vacancy-compensated Y-doped Pca2₁ HfO₂, Y on 6.25% of cation sites and vacancies on 1.56% of O sites, (001)-oriented film, ε = -1% (biaxial), one Hf₃₀Y₂O₆₃ special quasirandom structure, monodomain, x1 along the long cell axis, x3 along P referenced to fluorite
functional: PBEsol
remark: not checked against measurements
elastic stiffness coefficient c44 (Voigt notation): 87 GPa
elastic stiffness coefficient c55 (Voigt notation): 86 GPa
elastic stiffness coefficient c66 (Voigt notation): 126 GPa

Co (Fm3̄m), Mg substitutional (Mg_Co)
functional: RPBE
remark: this method missed its lab check
trace of the relaxation volume tensor: 5.6 Å3
formation energy sensitivity to equibiaxial tensile strain in the (111) plane, ∂E_form/∂ε: -96 meV/%
dE_f/dε (uniaxial stress ∥ [100], tensile ε > 0): -18 meV/%

formation of [Ir(NH₃)₆]³⁺ from [Ir(NH₃)₅(H₂O)]³⁺ and NH₃ in water with loss of H₂O
functional: r2SCAN-D4/SMD//B3LYP-D4 with no outer waters
remark: the same calculation in ωB97M-V/SMD missed its lab check; the method's mean absolute error on like measurements is 8.8 log units
log10 of the complex formation constant at 25 °C: 11.4

decomposition of surface-bound Cu(P(CH₃)₃)(acac) to adsorbed copper mono(acetylacetonate) and adsorbed P(CH₃)₃ on the copper (111) surface, acac: acetylacetonate
functional: r2SCAN+rVV10//rev-vdW-DF2
remark: this method puts whole depositions too far uphill
energy change of the surface reaction, each species adsorbed on its own: -0.10 eV

a free-standing (100) film of 6 cation layers cut from non-polar orthorhombic (Pbcn) ZrO2, indexed on a 5.0 × 5.6 × 5.2 Å cell, at -1.5% biaxial strain, bare
functional: r2SCAN+rVV10
remark: not checked against measurements; the Pbcn crystal isn't quite a minimum; the film left that phase as it relaxed, and what it became depends on the search
cation interlayer distance d_1,2, counted from the surface and averaged over the two sides of the slab: 2.228 Å
cation interlayer distance d_2,3, counted from the surface and averaged over the two sides of the slab: 2.793 Å
cation interlayer distance d_3,4, counted from the surface and averaged over the two sides of the slab: 2.275 Å

conversion of adsorbed WCl₆ and adsorbed boron into adsorbed WCl₅ and adsorbed BCl on W(110)
functional: optB88-vdW//rev-vdW-DF2
remark: the same calculation in rev-vdW-DF2 missed its lab check; only an estimate, as no saddle converged; further bonds break past the saddle
activation barrier from reactants adsorbed at infinite separation: 0.63 eV

SiO2 on Si0.75Ge0.25(110) strained to Si, Si atom (bonded to 1 H at 1.65 Å, 3 Si at 2.33 to 2.34 Å and 1 Ge at 2.56 Å; bonded to the added H; 8.5 Å into the Si0.75Ge0.25 from the interface) at interstitial H (charge -1; 8.5 Å into the Si0.75Ge0.25 from the interface) in a stack
functional: r2SCAN ΔSCF on HSE06 geometries
remark: atoms' shifts narrowly missed their lab check; one small model of the interface; the frozen core made Si's shifts 12% too large in test molecules
Si 2p core-level shift relative to the mean binding energy inside defect-free Si₀.₇₅Ge₀.₂₅: -0.46 eV

diamond-structure Ge (Fd-3m) in which Ga replaces 0.781% of the atoms (N_Ga = 3.4×10²⁰ cm⁻³), periodically doped with neutral impurities, r2SCAN cell parameters from before doping, excluding SOC, CB edge read at the L point
functional: TASK on r2SCAN geometries
remark: the same calculation in HSE06 missed its lab check
blue shift of the absorption edge: 0.423 eV
hole conductivity effective mass: 0.251 m_0
unscreened free-carrier plasma energy: 1.37 eV

reaction of SiCl₂(OH)-Cl with F⁻ in water that breaks the Si–Cl bond, 3 additional explicit water molecules, 1 M etchant, associative mechanism
functional: DLPNO-CCSD(T)/CBS//B3LYP-D4 plus ωB97M-V/SMD solvation
remark: this method missed its lab check; the change with temperature is unreliable
log10 of the Eyring rate constant per bond (s⁻¹) at 80 °C and 1 M etchant: 5.4

In-Ga-Zn oxide (amorphous, 2:2:1 metal atomic ratio), O atom (bonded to 1 In and 2 Ga at 1.85 to 2.18 Å), defect-free quenched configuration #3
functional: LAK on r2SCAN geometries
remark: such values missed their lab check; a learned potential made the glass
electric quadrupole coupling constant C_Q of the O-17 nucleus: 4.02 MHz

substitutional N at a lattice site 3.9 Å below the stepped Ru(101̄5) surface, N displaced from the lattice site after relaxation
functional: RPBE on rescaled rev-vdW-DF2 geometries
remark: the same calculation in rev-vdW-DF2 missed its lab check on pure metals
E_subst for N replacing Ru, with μ(N) = E(NH₃, gas) − (3/2)E(H₂, gas) and μ(Ru) = E(solid Ru) per atom: 3.87 eV

h-BN-like Ga₀.₇₅Sc₀.₂₅N with 2.08% La substitution on the cation sublattice, layers constrained to be planar, fully relaxed, single Ga₃₅Sc₁₂LaN₄₈ SQS
functional: LDA
remark: not checked against measurements
ΔE vs. wurtzite (B4): 252.5 meV per formula unit

Al-substituted Si₃Ge (P-4m2, 2.08% of Si atoms replaced, dopant density 7.5×10²⁰ cm⁻³), ordered alloy, periodic array of neutral dopants, site beside 2 Si and 2 Ge, at the undoped r2SCAN lattice, site symmetry mm2, no spin-orbit coupling
functional: HSE06 on r2SCAN geometries
remark: not checked against measurements; another form is close in energy, and other methods may prefer it
energy of the conduction valley at 0.33 of the way from Γ to Z relative to the band edge (undoped host): 0.179 eV
change on doping in the energy of the conduction valley at 0.33 of the way from Γ to Z relative to the band edge: 0.001 eV

CuAl₂ (I4/mcm), F interstitial (Fᵢ)
functional: PBEsol + defect scattering theory
remark: not checked against measurements
average residual resistivity per at.% over crystal directions, dilute limit: 4.24 μΩ cm per at.%

one Ni atom on a free-standing 1H-MoS₂ sheet missing one complete MoS_6 trigonal prism
functional: HSE06+rVV10 on r2SCAN+rVV10 geometries
remark: the same calculation in r2SCAN+rVV10 missed its lab check; the empty opening is metastable
Eb at the lowest-energy site, relative to the free atom (positive = bound): 4.86 eV
energy relative to an adatom on the pristine sheet at its deepest site: -2.55 eV

monoclinic (P21/c) ZrO2 with La on 12.5% of the cation sites and compensating vacancies on 3.12% of the O sites, clamped to the polar phase's (001) plane at -2% biaxial strain, in its own lowest orientation, one quasi-random Zr28La4O62 cell
functional: r2SCAN+rVV10
mean atomic charge of La from Bader analysis: 2.14 e
mean atomic charge of Zr from Bader analysis: 2.67 e
mean atomic charge of O from Bader analysis: -1.34 e

a-HfO₂ with an areal fluorine density of 6.7×10¹⁴ cm⁻², etch step *HfF4 + *O + HF(g) + HF(g) → *HfF4-F + *O-H + HF(g) (HF splitting its H-F bond over HfF4 and O, with a second HF as the proton's relay), seven-coordinate hafnium site, initial bond distances 1.96, 2.03, 2.03 Å to oxygen and 2.16, 2.18, 2.25, 2.43 Å to fluorine, 1.19 nm² cell
functional: rev-vdW-DF2//r2SCAN+rVV10
remark: not checked against measurements; a barrierless path may exist; a higher saddle may lie on the way; one patch of a glass that a learned potential made; one site of one small amorphous model; other bonds change too; the saddle covers only a later part of the step; the saddle may be that of another motion; the surface is metastable, as it has a lower form
overall activation barrier including product desorption (maximum energy increase from any state to a subsequent one): 0.89 eV

the reaction Al(N(CH3)2)Cl* → Al(N(CH3)2)* + Cl* on Al/Ir-terminated IrAl(110)
functional: r2SCAN+rVV10//rev-vdW-DF2
remark: the same calculation in rev-vdW-DF2 missed its lab check
reaction barrier measured from the adsorbed reactant: 0.85 eV

silicon substituted for one iridium atom 0.6 Å beneath the silicon-terminated (011) surface of IrSi, indexed with b < a < c, Si off-site after relaxation
functional: RPBE on rescaled rev-vdW-DF2 geometries
remark: the same calculation in rev-vdW-DF2 missed its lab check on pure metals; metastable, as the impurity lies lower away from the site; reference state: a whole plane shifted sideways, so it may depend on the slab's size
E_seg (vs. equivalent site 3.5 Å deep, negative when this site is preferred): -0.49 eV

the aqueous reaction HF + SiHF(GeH3)2 → SiF2(GeH3)2 + H2, undissociated molecules at 1 mol/L in pure water, no explicit solvent
functional: ωB97M-V/C-PCM//B3LYP-D4
remark: checked against only a few measurements
ΔrG(25 °C): -108.9 kJ mol⁻¹

gas-phase ion-pair formation e⁻ + W(tBu)F5 → WF5⁻ + tBu⁺ + e⁻
functional: ωB97M-V//ωB97X-D3(BJ)
remark: not checked against measurements
thermochemical threshold at 0 K: 5.93 eV

a shorted capacitor of polar (Pca21) Hf0.5Zr0.5O2 (111) between Ru(0001) electrodes, 6 cation planes thick, ordered alloy, hcp Ru strained to fit the film, abrupt single-domain model, polarization counted from cubic fluorite, with W in place of all the outermost cations and 1 O added for each outermost cation at its top interface, polarized toward the top interface
functional: r2SCAN+rVV10
remark: not checked against measurements; the film became distorted at an interface
electric field across the film thickness (negative when opposing the polarisation): -2.7 MV/cm

gas-phase reaction PMe2F → PMe2 + F
functional: PBE0-D3(BJ)
P-F internuclear distance to the outgoing ligand in the undissociated reactant: 1.620 Å
total Wiberg-Mayer bond order to the dissociating ligand: 0.68
k_rel (relaxed force constant) of the bond undergoing dissociation: 428 N/m
sum of Bader atomic charges over the leaving ligand in the reactant: -0.82 e
electronic dissociation energy to frozen fragments: 491 kJ mol⁻¹

bare Ir(111), S atom (bonded to C) of intact adsorbed COS, coverage 0.98 per nm²
functional: r2SCAN ΔSCF on r2SCAN+rVV10 geometries
remark: its lab check passed, but had no case like this; at best metastable, as a reacted form is lower
S 2p3/2 core-level binding energy relative to EF (calibrated against one experimental peak): 161.89 eV

Si-F bond cleavage in Si(SiH₃)₃-F (cluster model of halogen-etched Si) by aqueous OH⁻, no further explicit waters, etchant at 1 mol/L, associative path
functional: ωB97M-V/SMD//B3LYP-D4
remark: this method missed its lab check; the change with temperature is unreliable; with so few waters the separated reactants lie too high, so the etchant seems too reactive
ΔG‡(80 °C, largest rise from reactants or any earlier minimum): 31.3 kJ mol⁻¹
log10 of the Eyring rate constant per bond (s⁻¹) at 80 °C and 1 M etchant: 8.2

reaction cyclo[CH2CHCHCHCHCH]* → C6H6* + H* on N/Ti-terminated TiN(100)
functional: harmonic transition-state theory on optB88-vdW//rev-vdW-DF2
remark: the same calculation in rev-vdW-DF2 missed its lab check on barriers
log10 of the forward rate coefficient in s⁻¹ at 200 °C: 7.5
log10 of the forward rate coefficient in s⁻¹ at 300 °C: 8.6
log10 of the forward rate coefficient in s⁻¹ at 400 °C: 9.4
log₁₀(k_−1/s⁻¹), reverse step, per site with θ = 1 for each reacting adsorbate, T = 300 °C: 7.7

hydroxylated wurtzite ZnO(0001) (5.6 bridging OH per nm²) with adsorbed SiH₄, coverage 0.92 × 10¹⁴ cm⁻², molecular state
functional: r2SCAN+rVV10
remark: the slab has an unscreened polarization field; at best metastable, as a reacted form is lower in r2SCAN+rVV10; a bond of the surface opens
slab deformation energy: 1.77 eV
deformation energy of the adsorbate: 2.40 eV
adsorbate-surface interaction energy E_int at the adsorbed geometry: -5.03 eV
E_ads,nl (nonlocal dispersion part of the adsorption energy): -0.19 eV
ΔE_ZPE on adsorption: 0.07 eV
highest adsorbate harmonic frequency: 2131 cm⁻¹

ordered Hf₀.₅Zr₀.₅O₂ (Pc), missing O atom neighboring a H interstitial (V_O–Hᵢ), chemically ordered alloy, most stable configuration at every charge state
functional: HSE06
remark: not checked against measurements
charge-state transition level (−2/−3) referenced to the VBM: 5.40 eV
shift per unit pressure of the (-2/-3) defect level measured from the valence band edge, ET − EV: 11 meV/GPa
∂(E_CBM − ε(-2/-3))/∂P: 0 meV/GPa

the aqueous reaction H2O + SiH2(OH)(SiH2SiH3) → SiH2(OH)2 + Si2H6, undissociated molecules at 1 mol/L in pure water, no explicit solvent
functional: ωB97M-V/SMD//B3LYP-D4
remark: checked against only a few measurements
ΔrG(25 °C): -115.2 kJ mol⁻¹
change in electronic energy on reaction: -98.8 kJ mol⁻¹

gas-phase dissociation Ni(CO)3(NMe3)⁻ (in loosely held pieces) → Ni(CO)3⁻ + NMe3
functional: ωB97M-V//ωB97X-D3(BJ)
remark: not checked against measurements
energy of dissociation at 0 K: 0.18 eV

gas-phase dissociative ionization e⁻ + Ru(acac)(CO)2 → Ru(acac)(CO) + CO⁺ + 2 e⁻, acac: acetylacetonato
functional: PBE0-D3(BJ)//ωB97X-D3(BJ)
remark: not checked against measurements
thermochemical threshold at 0 K: 16.43 eV

rutile SnO₂, substitutional Ti impurity at the Sn site (Ti_Sn)
functional: r2SCAN
distance between Ti and its nearest neighbor O in the +1 charge state: 1.85 Å
off-centre displacement of the Ti atom at charge +1: 0.19 Å